{"formula": "Cu substituting for Al at the metastable form of the Σ5 (310)[001] symmetric tilt grain boundary in θ-CuAl2", "case": "most stable site, one antisite atom per 0.91 nm²", "xc": "r²SCAN", "shortest Cu-Cu distance from the antisite atom [Å]": 2.40, "shortest Cu-Al distance from the antisite atom [Å]": 2.60, "Bader charge of the Cu antisite atom [e]": -0.84, "Voronoi volume of the Cu antisite atom [Å³]": 12.3}